First-principles data

With r2SCAN, we obtain for a N interstitial in beta-Ga2O3 a nearest-neighbour distance dNN of N (neighbour: O), charge +3 of 1.21 Å, a nearest-neighbour distance dNN of N (neighbour: O), charge +2 of 1.18 Å, a nearest-neighbour distance dNN of N (neighbour: O), charge +1 of 1.24 Å, a nearest-neighbour distance dNN of N (neighbour: O), charge 0 of 1.34 Å and a nearest-neighbour distance dNN of N (neighbour: O), charge -1 of 1.48 Å.